Simulation summary

Compound  Functional  Shortest distance across [Å]  Interface dipole [eV]
film of LaZn5 (11-21) on BAs (110)  r2SCAN+rVV10  2.12  -1.43
film of VH2 (111) on AlN (10-10)  r2SCAN+rVV10  2.02  0.517